Formula; Symmetry; System; Theory; Result
NaFe5Ta4O18; Cm; -; r2SCAN; largest spin moment on one atom 4.080 μB
Mn2FeCo; Pmm2; +2% axial strain in the [001] direction; MEAM (force field); volume 12 Å³ per atom
WSbS3; P3m1; -; rev-vdW-DF2; "density 5.982 g/cm³; mean distance to the nearest neighbour 2.437 Å; lattice constant a 3.690 Å; lattice constant c 9.459 Å; mean distance from the W site to its 4 nearest neighbours 2.322 Å"
TaV2O6; P4_2nm; -; PBE+U; "lattice constant a 4.661 Å; lattice constant c 9.191 Å"